Computed values

cubic Co₇Pt (Fm3̄m), +3% biaxial strain in the (001) plane by PET-OMat-S (machine-learned potential) => E_strain 13.52 meV atom⁻¹, mean biaxial stress (tension positive) 5.900 GPa
tetragonal InBi (indium bismuthide) (P4/mmm), at 2 GPa by DFT-r2SCAN => calculated band-gap energy 0.00 eV
rhombohedral Nb₄N₃ (R3̄m) by RPA@r²SCAN => enthalpy of formation -0.94 eV per atom
monoclinic MgZn₂Cl₆ (C2/m) by vdW-DF2 (remark: doubtful: it includes the strain energy of another functional's geometry) => enthalpy of formation -1.66 eV per atom
rhombohedral Au₂AgSn (R3m) by DFT-r2SCAN => enthalpy of formation 0.03 eV per atom
monoclinic Cd₅SSeTe₃ (Cm), +1.5% biaxial strain in the (001) plane by DFT-HSE06 => V/N 32.1 Å³ per atom
rhombohedral Ag₂ZrCl₆ (R3̄) by evGW@r²SCAN => calculated band-gap energy 5.46 eV
WTa5Al2 (P-4m2) by MACE-MPA-0 (machine-learned potential) => elastic constant C44 84.30 GPa, Voigt-Reuss-Hill Poisson ratio ν_VRH 0.287, longitudinal acoustic velocity (polycrystalline average) 4.837 km/s, polycrystalline transverse sound velocity 2.643 km/s, Debye temperature from elastic wave velocities 341.4 K